formula  method  remark  result
Cu(111) bonded to ilmenite-type MgTiO₃(0001)  r2SCAN+rVV10  this method failed a lab check: a work of adhesion's change between two substrates  work of separation 0.830 J/m²; work of adhesion (at most twice the metal's surface energy) 0.830 J/m²; contact angle 124 degrees
Im-3m Na(110) on Pnma TiSi(110)  r2SCAN+rVV10  -  work of separation 1.07 J/m²; shortest distance across 2.86 Å; contact potential -1.17 eV
La₂Zr₂O₇(110) on top of cubic CdSe(110)  r2SCAN+rVV10  -  work of separation 0.463 J/m²; shortest distance across 2.17 Å; interface dipole -0.999 eV
BaO₂(110) on top of Bi₂Se₃(0001)  r2SCAN+rVV10  -  work of separation 0.361 J/m²; shortest distance across 3.31 Å; interface dipole -1.33 eV